Simulation summary

Zr3SiC2 (space group P63/mmc, #194) | DFT (r2SCAN) | spread of the SC gap Δ(k) over the FS (r2SCAN, incl. any SOC correction) 103 % | clean-limit London penetration depth 54 nm | ξ_clean (r²SCAN, incl. spin-orbit coupling correction, if any) 308 nm | λ⟨ω²⟩ (r2SCAN, with any SOC correction) 488 meV² | logarithmic average phonon frequency ω_log in r2SCAN, including any spin-orbit correction 15.1 meV
ZrTa2C3 (space group Immm, #71) | DFT (r2SCAN) | modulus of rigidity 215 GPa | modulus of elasticity in tension 521 GPa
ZnAlSbTe (space group R3m) | Boltzmann equation in r²SCAN | fractional contribution of intermode tunnelling to κ_ph at T = 300 K from the phonon Boltzmann equation in r2SCAN 0.26 % | ratio of maximum to minimum directional lattice thermal conductivity at 300 K from the Boltzmann transport equation with the r2SCAN functional 1.11 | lattice thermal conductivity along the least conductive direction at 300 K (BTE, r2SCAN) 14.43 W/(m K) | ⟨Γ/ω⟩ (phonon BTE, r2SCAN, 300 K) 0.67 % | directionally averaged lattice thermal conductivity κ_L at 300 K from the r2SCAN phonon BTE 15.51 W/(m K)
HgCdTe2 (space group R3m, #160), (01-15) slab | DFT (r2SCAN) (remark: may be polar) | specific surface energy 0.28 J/m^2
γ-tellurium dioxide (space group P212121, #19) | Meep, on r²SCAN with the gap of HSE06 | flat-lens zone efficiency η under 532 nm illumination 33.6 %
Ni5SnAs2 (space group Immm, #71) | r²SCAN+rVV10 | net magnetization 0.00 μ_B/atom
double perovskite lanthanum magnesium titanate | HSE06 with independent particles, at long wavelengths | HSE06 independent-particle birefringence in the long-wavelength limit 0.025 | HSE06 independent-particle refractive index in the long-wavelength limit 2.07
orthorhombic indium monosulfide | vdW-DF-cx | calculated energy band gap 0.58 eV [experiment: band gap 1.9 eV (orthorhombic)]